First-principles data

We ran r2SCAN on Rh3MgIn2 [P-3m1] and found that its atomic volume is 16 Å³/atom.
When MnFeCo2Ni8 [Fmm2, #42] is calculated with PBEsol, the magnetic moment per atom is 1.1 μB per atom.
We ran BEEF-vdW on Y2PtZn [Amm2, #38] and found that its atomic volume is 23 Å³/atom.
When AlB2-type zirconium diboride (shear strain of +2.25% between the [11-20] and [1-100] directions) is calculated with HSE12+SOC, the lowest zone-centre optic mode frequency (negative when imaginary) is 465.5 cm-1.
When Hg4Se3S [Amm2, #38] is calculated with PBEsol, the atomic volume is 29 Å³/atom.
When cesium hexafluoroosmate(V) [R-3m, #166] is calculated with HISS, the atomic volume is 20 Å³/atom.
When Al2AsSb [P3m1, #156] (-0.5% (0001) biaxial strain) is calculated with LDA+SOC (remark: doubtful: the gap is so narrow that the bands may be crossed or inverted), the calculated minimum direct band gap is 0.119 eV.
When zinc-blende CdSe [F-43m] (+3% uniaxial strain along [110]) is calculated with LDA (remark: without LO-TO splitting), the highest optical phonon frequency at Γ is 177 cm-1. Measurements on unstrained CdSe (zincblende, F-43m) find a zone-centre TO phonon of 169 cm⁻¹ (300 K).
When Cs2PbZnF6 [Fm-3m, #225] is calculated with PBEsol, the B_0 is 59 GPa.
We ran LDA on K2PbGeBr6 [R3, #146] (under an applied pressure of 6 GPa) and found that its atomic volume is 26 Å³/atom.
When NaLaAuSb [F-43m] is calculated with r2SCAN, the mean κ_lat (T = 300 K) is 0.560 W/m-K and the average κ_L at 300 K (isotopically pure) is 0.561 W/m-K.
When CsAuCl6 [R-3, #148] is calculated with r2SCAN+D3(BJ)-ATM, the enthalpy of formation is -0.8 eV/atom.